AM05 gives WNi3 intermetallic [#166] a N(E) within ~0.4 eV of EF of 1.506 states/eV per atom, a spin polarisation in the vicinity of the Fermi level of 19.71 % and a largest single-site spin moment (m_max) of 0.583 μB.
r2SCAN+SOC predicts that La3N2Se [#12] has a N(E) within ~0.4 eV of EF of 0.247 states/eV per atom.
HSE06 predicts that Pt2PdAl intermetallic [#127] has a N(E) within ~0.4 eV of EF of 0.454 states/eV per atom.
TM predicts that BaIn2 intermetallic [#194] (remark: doubtful) has a N(E) within ~0.4 eV of EF of 0.169 states/eV per atom.